[PBEsol at r2SCAN's lattice] monoclinic gallium oxide, iron–beryllium defect pair (Fe_{Ga}–Be_{Ga}), charge 0, at a 6-fold site of Ga and a 4-fold site of Ga, C1 symmetry: mean distance from Be to 3 O neighbours (for the defect's Be) = 1.601 Å